First-principles data

compound	space group	method	remark	result
W2VNb	Immm	DFT (r2SCAN)	-	color coordinate L* 80; colour parameter a* 2; b* value 2; CIELAB chroma C* 3
Sn4ZnAu3Ca2	P-4m2	DFT (r2SCAN)	-	ε″ (interband, 3 eV) 17; ε″ (interband, 5 eV) 5.0
HoPbCsCl6	P312	r2SCAN+rVV10	-	me* in the ab plane 2.7 m₀; electron effective mass along c 3.1 m₀
PdAgCl2F4	P-1	DFT (r2SCAN)	-	local magnetic moment on Ag 0.39 Bohr magnetons; local magnetic moment on Pd 0.04 Bohr magnetons; local magnetic moment on Cl 0.16 Bohr magnetons
SnCdCu2Se2S2	C2	DFT (r2SCAN)	-	⟨q_Bader⟩(Cu) 0.49 e; ⟨q_Bader⟩(Cd) 0.86 e; ⟨q_Bader⟩(Sn) 1.36 e; ⟨q_Bader⟩(Se) -0.72 e; ⟨q_Bader⟩(S) -0.87 e
Zn5Ni6Zr	P2/m	DFT (r2SCAN)	-	Zr 4d PDOS at EF (states/eV/Zr atom) 0.73; Ni 3d PDOS at EF (states/eV/Ni atom) 0.46; Zn 3d PDOS at EF (states/eV/Zn atom) 0.009
Bi2AuRb	P2/m	r2SCAN+rVV10	-	volume per atom 34.6 A^3/atom
Ba2NpCl8	C2/m	r2SCAN+rVV10 shifted to the HSE06 gap	-	refractive index along the b axis at 589 nm 1.94; RI at 589 nm (6° from the c axis) 1.96; refractive index at 589 nm nearly normal to the bc plane 2.00
TbBa2SbO6	Fm-3m	DFT (r2SCAN)	-	DOS effective mass md* of the conduction band 0.40 m₀; effective conduction band density of states (300 K) 6.4e+18 per cm³; E_CB2 − E_CB1 0.50 eV; hole eff. mass 2.3 m₀; density-of-states mass md* for holes 7.4 m₀; valence band effective density of states Nv at room temperature 5e+20 per cm³
ZnSc3	P6_3/mmc	DFT (r2SCAN)	-	largest magnetic moment from the spin density integrated over an atomic sphere 0.30 Bohr magnetons
BaNi2P2O8	R-3	r2SCAN+U	-	unsigned quadrupole coupling constant (QCC) of Ni 0.865 MHz; position of the highest-frequency peak in the nickel NQR spectrum 0.433 MHz; main component Vzz of the EFG tensor at P -2.71 ×10²¹ V/m²; P-site field-gradient asymmetry parameter 0.00
CaPdPtIn2	P4/nmm	DFT (r2SCAN)	metallic, and in good metals electrons carry most of the heat	K/μ 4.97; vl 3.58 km/s; sound velocity vT (shear mode) 1.43 km/s; average elastic wave velocity vm 1.62 km/s; Debye temperature 172 K; κL,min 0.46 W/m-K
AmCe4O9	Imm2	r2SCAN+U	-	Ce 5d PDOS at EF (states/eV/Ce atom) 0.023; Ce 4f PDOS at EF (states/eV/Ce atom) 1.87; Am 6d PDOS at EF (states/eV/Am atom) 0.031; Am 5f PDOS at EF (states/eV/Am atom) 0.41; O 2p PDOS at EF (states/eV/O atom) 0.017
Al4Au2Sc	Pnma	DFT (r2SCAN)	-	shortest Au–Al distance 2.56 Å; shortest Sc–Al distance 2.94 Å
Pt4PdTa	C2/m	DFT (r2SCAN)	metallic, and in good metals electrons carry most of the heat	K/μ 2.78; vl 4.47 km/s; sound velocity vT (shear mode) 2.21 km/s; average elastic wave velocity vm 2.48 km/s; Debye temperature 296 K; κL,min 0.80 W/m-K
Sr3Zn2In2	C2/m	DFT (r2SCAN)	-	ε″ (interband, 3 eV) 6.7; ε″ (interband, 5 eV) 3.9
Cr3In2O8	C2/m	r2SCAN+U	-	main component Vzz of the EFG tensor at In -5.38 ×10²¹ V/m²; In-site field-gradient asymmetry parameter 0.33; unsigned quadrupole coupling constant (QCC) of In 100 MHz; position of the highest-frequency peak in the indium NQR spectrum 16.6 MHz
Zn8Au3La3	Immm	DFT (r2SCAN)	-	per-atom electron population of the occupied Zn(3d) states 10; occupied Zn 3d band center relative to the Fermi level -7.53 eV
BeYCsTe3	Cmcm	r2SCAN+rVV10	-	shortest Be–Te distance 2.47 Å; shortest Y–Te distance 3.02 Å; shortest Cs–Te distance 3.80 Å
MoSe4Cl	P-1	r2SCAN+rVV10	-	per-atom electron population of the occupied Mo(4d) states 5.1; per-atom electron population of the occupied Se(4p) states 4.0; normalized first moment of the occupied Se 4p projected density of states about the VBM -3.19 eV; per-atom electron population of the occupied Cl(3p) states 5.5; normalized first moment of the occupied Cl 3p projected density of states about the VBM -1.84 eV
Ga3MgBa	Cmcm	DFT (r2SCAN)	-	Ba 5d PDOS at EF (states/eV/Ba atom) 0.49; Ga 4s PDOS at EF (states/eV/Ga atom) 0.021; Ga 4p PDOS at EF (states/eV/Ga atom) 0.51
Rh3HfSi2	C2/m	DFT (r2SCAN)	-	ωp 2.73 eV; vF,rms 2.98 ×10⁵ m/s; bulk resistivity × electron mean free path 21.2 ×10⁻¹⁶ Ω m²; plasma frequency along the direction where it is lowest 1.84 eV; Drude plasma energy (maximum over directions) 3.14 eV; resistivity scaling figure of merit ρλ for the best axis 16.2 ×10⁻¹⁶ Ω m²
SnInO2F	P4mm	r2SCAN+rVV10	-	main component Vzz of the EFG tensor at In 9.33 ×10²¹ V/m²; In-site field-gradient asymmetry parameter 0.00; unsigned quadrupole coupling constant (QCC) of In 174 MHz; position of the highest-frequency peak in the indium NQR spectrum 29.0 MHz; main component Vzz of the EFG tensor at Sn -14.9 ×10²¹ V/m²; Sn-site field-gradient asymmetry parameter 0.00
InZn2Sr	Pmma	DFT (r2SCAN)	-	mean atoms-in-molecules (AIM) basin volume for Sr 20.5 Å³; mean atoms-in-molecules (AIM) basin volume for Zn 18.7 Å³; mean atoms-in-molecules (AIM) basin volume for In 34.6 Å³